Simulation summary

Q: What does transition-state theory on rev-vdW-DF2//r2SCAN+rVV10 give for the reaction [C2H5O]* + HfI4 → I* + [C2H5O]HfI3 at a full inhibitor layer of ethanol (bound by EtOH → C2H5O* + ½ H2; 5.7 per nm²), less one molecule per cell, on bare Ru(0001) (1.57 nm² cell, gas at 10 Pa) (remark: not checked against measurements; a lower path may exist; from a constrained structure, not a true saddle; the separated products may be too high; the top may be a constrained point on the way into the layer; with estimated vibrations)?
A: The log10 of the net rate per site in s⁻¹, ignoring competing reactions (150 °C) is -3.1, the log10 of the net rate per site in s⁻¹, ignoring competing reactions (250 °C) is -2.9 and the log10 of the net rate per site in s⁻¹, ignoring competing reactions (350 °C) is -2.7.

Task: estimate the transition-state theory on optB88-vdW//r2SCAN+rVV10 (no better than guessing on published processes) result for the initial uptake of bis(ethylcyclopentadienyl)ruthenium after the inhibitor trimethoxy(propyl)silane (100 Pa; a layer with a one-molecule gap in each cell wherever it stays) on bare Ru(0001) surface versus a methylated amorphous SiO2 surface used to model SiOCH, with 2.8 Si-CH3 and 1.4 OH per nm² (P_prec = 10 Pa) (remark: r2SCAN+rVV10 missed its lab check on sticking probabilities; first steps on ideal surfaces, not a film's selectivity; one patch of a glass that a learned potential made; the slab may have a lower form; this approach missed its lab check on selectivity; uptake on SiOCH may be too high).
Answer: log10 of the uptake rate on Ru(0001) over that on SiOCH (250 °C) 14.7 and log10 of the uptake rate on Ru(0001) over that on SiOCH (350 °C) 12.4

Q: What does DFT (r2SCAN) give for Mo substituting for Si at the coincidence interface of tetragonal MoSi2(110) with bcc Ta(110) (area per antisite 1.06 nm², commensurate at 3:7 surface cells, twist angle of 24.7°, in-plane strains of 1.4% and -3.1% in Ta) (remark: not checked against measurements; an idealized interface, with no sites tried inside the Ta; the conductor would break within itself first)?
A: The free-surface segregation energy from a substitutional site in bulk MoSi2 (negative if bound) (antisite atom on the Ta fracture surface) is -1.31 eV.

Task: estimate the r2SCAN with a full core hole result for an O atom (neighbours Ga at 1.84 Å (which has 4 O), Ga at 1.96 Å (5 O), In at 2.11 Å (5 O); 2.43 Å from the defect) at an O vacancy (charge +2; the missing O was bonded to 1 In, 1 Ga and 1 Zn; nearest metals In at 2.5 Å, Zn at 2.7 Å, Ga at 2.8 Å, Zn at 3.0 Å and In at 3.1 Å) in amorphous InGaZnO4 with a low mass density of 5.24 g cm⁻³ (broadened by 1 eV, energy scale aligned to the experimental peak of ZnO) (remark: such values missed their lab check; a learned potential made the glass).
Answer: onset of the O K-edge absorption (where the cross-section reaches 0.25 Mb) 532.21 eV, centroid of the O K-edge absorption (over 528 to 548 eV) 538.63 eV, peak energy of the O K-edge absorption (1st of 4 peaks) 534.9 eV, peak energy of the O K-edge absorption (2nd of 4 peaks) 538.8 eV, peak energy of the O K-edge absorption (3rd of 4 peaks) 542.4 eV and peak energy of the O K-edge absorption (4th of 4 peaks) 545.5 eV